Calculated properties

formula  system  functional  result
transition state of the gas-phase insertion WH2Cp2 + GeH2 → WH(GeH3)Cp2  S = 0 pathway  ωB97X-D3(BJ)  magnitude of the imaginary frequency 746 cm-1; total Hirshfeld charge on the first reactant's atoms 0.31 e
gas-phase oxidative-addition TS for W(CO)$_5$ + HF → WHF(CO)$_5$  S = 0 pathway  ωB97X-D3(BJ)  magnitude of the imaginary frequency 1217 cm-1; C-H distance (additional bond between the two reactants) 1.72 Å; C-H Mayer bond order (additional bond between the two reactants) 0.18; total Hirshfeld charge on the first reactant's atoms 0.18 e
transition state for the protolysis reaction In(CH$_3$)$_3$ + CH$_3$CH(CH$_3$)OH → In(CH$_3$CH(CH$_3$)O)(CH$_3$)$_2$ + CH$_4$ in the gas phase  S = 0 pathway  ωB97X-D3(BJ)  magnitude of the imaginary frequency 1351 cm-1; total Hirshfeld charge on the first reactant's atoms 0.09 e
transition state of the gas-phase oxidative addition Ir(Me-amd)(CO)2 + CH4 → IrH(Me-amd)(CH3)(CO)2  singlet path; Me-amd: N,N'-dimethylacetamidinate  ωB97X-D3(BJ)  magnitude of the imaginary frequency 962 cm-1; total Hirshfeld charge on the first reactant's atoms -0.01 e
transition state of the gas-phase insertion TaH3Cp2 + SiCl2 → TaH2(SiHCl2)Cp2  S = 0 pathway  ωB97X-D3(BJ)  magnitude of the imaginary frequency 155 cm-1; total Hirshfeld charge on the first reactant's atoms 0.39 e
gas-phase oxidative-addition TS for Pt(CH$_3$)$_2$ + HF → PtH(CH$_3$)$_2$F  S = 0 pathway  ωB97X-D3(BJ)  magnitude of the imaginary frequency 969 cm-1; total Hirshfeld charge on the first reactant's atoms 0.26 e
TS for the homogeneous vapor-phase exchange of ligands that converts HfCl$_4$ and BBr$_3$ into HfBrCl$_3$ and BBr$_2$Cl  step 2 of 2 along the singlet reaction coordinate  ωB97X-D3(BJ)  magnitude of the imaginary frequency 33 cm-1; Hf-Br distance (additional bond between the two reactants) 2.74 Å; Hf-Br Mayer bond order (additional bond between the two reactants) 0.55; total Hirshfeld charge on the first reactant's atoms -0.03 e
transition state of the gas-phase oxidative addition Ir(acac)(cod) + SiH2Cl2 → Ir(SiH2Cl)(acac)(cod)Cl  singlet path; acac: acetylacetonate, cod: 1,5-cyclooctadiene  ωB97X-D3(BJ)  magnitude of the imaginary frequency 73 cm-1; total Hirshfeld charge on the first reactant's atoms 0.19 e
saddle point for the gas-phase SnCl$_2$F$_2$ + HF → SnClF$_3$ + HCl protonolysis reaction  S = 0 pathway  ωB97X-D3(BJ)  magnitude of the imaginary frequency 583 cm-1; total Hirshfeld charge on the first reactant's atoms 0.03 e